First-principles data

r²SCAN+rVV10 predicts that MnCrTe4 (space group P2/m) has a mean atomic volume of 26.3 Å3/atom. r²SCAN predicts that Ca5YAu6 (space group Immm) has a 400–700 nm absorption cross section per volume of a sphere in water in the small-particle limit of 39 μm²/μm³ and a 700–1350 nm absorption cross section per volume of a sphere in water in the small-particle limit of 4.4 μm²/μm³. r²SCAN predicts that MnPt2Cu3 (space group Fddd) has a magnetic moment of 0.00 Bohr magnetons per atom. r²SCAN predicts that Ba7Sn3N2 (space group Cmmm) has a color coordinate L* of 70, an a* coordinate in CIELAB color space of -1, a b* value of -2 and a C* (CIELAB color) of 2. r²SCAN shifted to the HSE06 gap gives cesium hexafluoroosmate(V) (CsOsF6) (space group R-3) a long-wavelength refractive index of 1.58, a high-frequency dielectric constant ε∞ of 2.49, a n at 589 nm of 1.60, a birefringence in the long-wavelength limit of 0.013, an optical anisotropy Δn (589 nm) of 0.013 and a reciprocal dispersive power of 44. r²SCAN gives filled skutterudite UFe4P12 a G of 132 GPa, an E of 314 GPa, a Poisson ratio of 0.19, a calculated density of 5.95 g/cc, a B of 171 GPa and a universal elastic anisotropy (AU) of 0.00. r²SCAN predicts that Sc6Ni5Zn (space group Cmmm) has a Bader partial charge averaged over Sc sites of 1.48 e, a Bader partial charge averaged over Ni sites of -1.55 e and a Bader partial charge averaged over Zn sites of -1.15 e. r²SCAN predicts that MgRuSn (space group I4mm) has a ħω_p of 1.08 eV, a root-mean-square Fermi velocity of 2.86 ×10⁵ m/s, a ρ0λ product of 152 ×10⁻¹⁶ Ω m², a smallest principal plasma frequency of 0.95 eV, a maximum plasma frequency of 1.31 eV and a resistivity × MFP along the best axis of 118 ×10⁻¹⁶ Ω m². r²SCAN+rVV10 predicts that C7H7CaNO6 (space group C2/c) has a number of 2p electrons per carbon atom in filled states of 2.5, a centre of gravity of the occupied C 2p states with respect to the top of the valence band of -4.61 eV, a number of 2p electrons per oxygen atom in filled states of 4.9, a centre of gravity of the occupied O 2p states with respect to the top of the valence band of -2.43 eV, a number of 2p electrons per nitrogen atom in filled states of 3.7 and a centre of gravity of the occupied N 2p states with respect to the top of the valence band of -3.35 eV. r²SCAN+rVV10 predicts that NbOCl2 (space group C2/m) has a mh at 5° to the (100) plane normal of 16 m_0, a hole band mass in a direction inclined at 5° to [001] of 24 m_0 and a b-axis hole mass mh,b of 25 m_0. r²SCAN predicts that SrPbBi2TiNb2O12 (space group I4mm) has a minimum niobium–oxygen bond distance d_min of 1.86 Å, a minimum titanium–oxygen bond distance d_min of 1.94 Å, a minimum bismuth–oxygen bond distance d_min of 2.30 Å, a minimum strontium–oxygen bond distance d_min of 2.73 Å and a minimum lead–oxygen bond distance d_min of 2.75 Å. r²SCAN+rVV10 gives K3Sc2CrSe6 (space group C2/m) an absolute value of the nuclear quadrupole coupling constant of chromium of 1.21 MHz and a highest pure quadrupole resonance frequency of chromium of 0.621 MHz. r²SCAN+rVV10 gives C12H10Cl2HgN2O4 (space group P-1) a minimum hydrogen–chlorine bond distance d_min of 2.58 Å. r²SCAN predicts that Sc3NiRh2Ga3 (space group P-62m) has a minimum nickel–gallium bond distance d_min of 2.47 Å, a minimum rhodium–gallium bond distance d_min of 2.67 Å and a minimum scandium–rhodium bond distance d_min of 2.74 Å. r²SCAN+rVV10 predicts that platinum diselenide (PtSe2) (space group Pbca) has an EFG tensor eigenvalue Vzz for Se of 34.6 ×10²¹ V/m² and an asymmetry parameter of the electric field gradient at Se of 0.67. r²SCAN predicts that maucherite (Ni11As8) has an ε″ (interband, 0.5 eV) of 80, an ε″ (interband, 0.75 eV) of 62, an ε″ (interband, 1 eV) of 49, an ε″ (interband, 1.25 eV) of 41, an ε″ (interband, 1.5 eV) of 28 and an ε″ (interband, 2 eV) of 19.